First-principles data

Ir (Fm-3m), Mn_Ir at the 60° 1/2⟨110⟩ dislocation, 1/2⟨110⟩(111) slip system, dislocation line along ⟨110⟩, one defect every 8.1 Å along the dislocation | GGA-PBEsol | bulk value of the shortest Mn bond length: 2.68 Å | Löwdin atomic charge on Mn (bulk): 0.41 e | Hirshfeld moment on the Mn atom in the bulk crystal: 2.26 Bohr magnetons
attack by HF(aq) on the SiON model cluster Si(NH2)2(OH)-OSiH3 with rupture of the Si–O bond, 3 additional explicit H₂O, etchant at 1 mol L⁻¹, associative reaction path | ωB97M-V/SMD//B3LYP-D4 (remark: this method missed its lab check; probably overstates the barrier, as another protonated group would leave first) | activation free energy at 25 °C (largest rise from the reactants or any earlier minimum): 74.5 kJ/mol | log10 of the Eyring rate constant per bond (s⁻¹) at 25 °C and 1 M etchant: -0.3
elementary step SiH2* → SiH* + H* on the Si-terminated (210) surface of TiSi (cell with b < c < a) | harmonic transition-state theory on optB88-vdW//rev-vdW-DF2 (remark: the same calculation in rev-vdW-DF2 missed its lab check on barriers) | log10(k1/s⁻¹), forward step, T = 200 °C: 7.3 | log10(k1/s⁻¹), forward step, T = 300 °C: 8.4 | log10(k1/s⁻¹), forward step, T = 400 °C: 9.2 | log10 of the reverse rate constant in s⁻¹ at 300 °C, per site at unit coverages: 10.3
gaseous Si(nBu)F3⁺, doublet, cation of: butyltrifluorosilane | ωB97X-D3(BJ) | Si–C interatomic distance (central atom to ligand): 1.936 Å | Si–F interatomic distance (central atom to ligand): 1.563 Å | θ_min(C–Si–F): 106 deg | maximum C–Si–F valence angle: 107 deg | minimum F-Si-F angle: 111 deg | maximum F-Si-F angle: 112 deg